Compound, Method, Remark, Valence band lineup (film measured from the substrate) [eV], Conduction band lineup (film measured from the substrate) [eV]
hexagonal gallium(II) sulfide (0001)/trigonal calcium magnesium nitride (0001) heterojunction, r²SCAN+rVV10 with HSE06 band edges, -, -1.63, -2.66
tetragonal InGaAs2 (112) [zincblende (110)]/cubic copper(I) bromide (110) heterojunction, r²SCAN+rVV10 with HSE06 band edges, not checked against measurements, 0.71, -0.92
trigonal CaZn2P2 (0001)/cubic silicon (111) heterojunction, r²SCAN+rVV10 with HSE06 band edges, -, 0.02, 0.40
F-43m AlP(110) on F-43m CuCl(110), HSE, this method missed its lab check, 0.11, 0.02
"tetragonal zinc tin antimonide (110)/tetragonal silver aluminum telluride (110) heterojunction, coincidence cell 3", HSE, this method missed its lab check, 0.85, -0.75
"cubic beryllium telluride (110)/tetragonal zinc germanium arsenide (110) heterojunction, coincidence cell 4", r²SCAN+rVV10 with HSE06 band edges, this method missed its lab check, -0.45, 0.91
tetragonal AlInP2 (112) [zincblende (110)]/cubic indium oxide (110) heterojunction, r²SCAN+rVV10 with HSE06 band edges, -, 1.53, 1.12
tetragonal silver gallium selenide (101)/tetragonal germanium dioxide (110) heterojunction, r²SCAN+rVV10 with HSE06 band edges, -, 2.90, 0.54
orthorhombic germanium selenide (100)/hexagonal beryllium oxide (10-10) heterojunction, r²SCAN+rVV10 with HSE06 band edges, -, 3.37, -4.89
R-3m NaScO2(0001) on R-3m SrCN2(01-12), r²SCAN+rVV10 with HSE06 band edges, -, -0.32, 1.06
orthorhombic Y3GaO6 (110)/trigonal magnesium antimonide (10-11) heterojunction, r²SCAN+rVV10 with HSE06 band edges, -, -4.27, 0.65
F-43m ZnSe(110) on Pnma Sb2Se3(100), r²SCAN+rVV10 with HSE06 band edges, -, 0.13, 1.13
tetragonal Cu2HgSiTe4 (001)/cubic copper tantalum telluride (100) heterojunction, r²SCAN+rVV10 with HSE06 band edges, -, 0.49, -0.45
rhombohedral RbHoS2 (10-14)/rhombohedral RbSmS2 (10-14) heterojunction, r²SCAN+rVV10 with HSE06 band edges, 4f levels left out, 0.00, 0.07
monoclinic strontium dialuminate (001)/cubic gallium nitride (110) heterojunction, r²SCAN+rVV10 with HSE06 band edges, -, -0.96, 1.62
P4/nmm NdOCl(001) on R-3m RbYS2(0001), r²SCAN+rVV10 with HSE06 band edges, 4f levels left out, -5.36, -2.64